[PET-OMat-S (machine-learned potential)] NiRuAl2 in #123 (remark: doubtful: the cell and its end members may not have kept one structure): RuAl–NiAl mixing energy (Pm-3m endmembers as reference) = -79.73 meV atom⁻¹